Simulation summary

We ran HSE06 on interstitial lithium (Li(i)) in monoclinic HfO2 (P21/c, no. 14) (charge 0, spin 1/2, about C1 symmetry, nucleus: Hf with 7 O at 2.07 to 2.25 Å, 3.22 Å from the atom with the most spin) (remark: hardly checked against measurements for such a metal; this charge is never the stable one; the orbital term is left out, and may be large; the isotropic part lacks core polarization) and found that its principal ¹⁷⁷Hf hyperfine value (smallest in size) is -6.56 MHz, its principal ¹⁷⁷Hf hyperfine value (middle in size) is -22.1 MHz and its principal ¹⁷⁷Hf hyperfine value (largest in size) is -24.8 MHz.